Zn2TiSnO6 [R3], on the lattice of Zn2HfSnO6 | PBEsol+DMFT | highest long-lived on-site d-electron moment in the paramagnetic (PM) phase: 0.027 μ_B | maximum short-time (τ = 0) d-shell moment: 1.156 μ_B
Ti8CO [Fm-3m] | PBEsol+DMFT | highest long-lived on-site d-electron moment in the paramagnetic (PM) phase: 0.374 μ_B | maximum short-time (τ = 0) d-shell moment: 1.720 μ_B | ratio of the quasiparticle effective mass to the band mass: 1.285
VFeCoGa [F-43m] | PBEsol+DMFT | highest long-lived on-site d-electron moment in the paramagnetic (PM) phase: 0.536 μ_B | maximum short-time (τ = 0) d-shell moment: 1.779 μ_B | ratio of the quasiparticle effective mass to the band mass: 1.769
Ti3Pt [Pm-3n], at 3 GPa | PBEsol+DMFT | highest long-lived on-site d-electron moment in the paramagnetic (PM) phase: 0.191 μ_B | maximum short-time (τ = 0) d-shell moment: 1.641 μ_B | ratio of the quasiparticle effective mass to the band mass: 1.202
LiNbIrIn [F-43m] | PBEsol+DMFT | highest long-lived on-site d-electron moment in the paramagnetic (PM) phase: 0.000 μ_B | maximum short-time (τ = 0) d-shell moment: 1.732 μ_B
Ge2NiH6 [P-3m1] | PBEsol+DMFT | highest long-lived on-site d-electron moment in the paramagnetic (PM) phase: 0.070 μ_B | maximum short-time (τ = 0) d-shell moment: 0.936 μ_B | ratio of the quasiparticle effective mass to the band mass: 1.097
WNbS2Se2 [R3m] | PBEsol+DMFT | highest long-lived on-site d-electron moment in the paramagnetic (PM) phase: 0.211 μ_B | maximum short-time (τ = 0) d-shell moment: 1.700 μ_B | ratio of the quasiparticle effective mass to the band mass: 1.136
Ta2TiC3 [I4/mmm] | PBEsol+DMFT | highest long-lived on-site d-electron moment in the paramagnetic (PM) phase: 0.054 μ_B | maximum short-time (τ = 0) d-shell moment: 1.507 μ_B | ratio of the quasiparticle effective mass to the band mass: 1.034